Calculated properties

unsupported (112) nanosheet comprising 8 cationic layers of t-HfO₂ (P42/nmc), indexed on a 3.6 × 3.6 × 5.2 Å cell, with 1 H2O taken up on each face per 36 Å² cell / PBEsol on r²SCAN+rVV10 geometries (remark: not checked against measurements; it may have no barrier to the lower form; sensitive to the arrangement of H; only metastable) / magnitude of the difference between its faces' vacuum levels: 0.19 eV
slab model of the monoclinic ZrO₂ (1̄11) surface (P21/c, free-standing, 8 cation layers), with 4 H2O taken up on each face per 44 Å² cell / PBEsol on r²SCAN+rVV10 geometries (remark: not checked against measurements; some molecules are loosely bound and turn easily; sensitive to the arrangement of H) / magnitude of the difference between its faces' vacuum levels: 0.05 eV